Computed values

With BEEF-vdW, we obtain for the orthorhombic TaNbGe (001) surface [Pnma, #62] (8.4-Å-thick slab) a theoretical VBM–CBM gap of 0.00 eV.
With GGA-PBEsol, we obtain for the cubic LiCaCoH₆ (110) surface [F-43m, #216] (7.1-Å-thick slab) an electron affinity χ of 3.02 eV.
With GGA-PBEsol, we obtain for orthorhombic GdY₃Cu₂O₈ [Amm2, #38] a mean density of states in a window of roughly ±0.4 eV centred on EF of 0.121 states/eV per atom, an electron spin polarization in an energy window around EF of 5.84 % and a highest spin magnetic moment among all atomic sites of 6.838 Bohr magnetons.
Calculations on the tetragonal Na₂SrCoO₄ (100) surface [I-4, #82] (8.5-Å-thick slab) with r²SCAN yield a highest spin magnetic moment among all atomic sites of 2.039 Bohr magnetons.
With GGA-PBEsol, we obtain for monoclinic Ca₂Pt₂In₃Sn [Cm, #8] an E_f of -0.75 eV/atom.
Calculations on a Sb dopant on a Cd site (Sb(Cd)) in tetragonal CdCr₂S₄ [I4₁/amd, #141] (1 of 4 replaced) with r2SCAN+rVV10 yield a M_tot per cell of 25 Bohr magnetons and a highest spin magnetic moment among all atomic sites of 3.186 Bohr magnetons.
Calculations on monoclinic In₅Ga₂P₅As₂ [Cm, #8] with r²SCAN yield a lattice parameter along the a axis of 7.147 Å, a cell length b of 4.127 Å and a cell parameter along the c axis of 23.77 Å.
Calculations on a free-standing 2D crystal of monoclinic ordered HfS₁.₂Se₀.₈ [C2/m, #12] (thickness of 2 layers) with r2SCAN+D3(BJ) yield an energy of cleavage of 0.37 J m-2.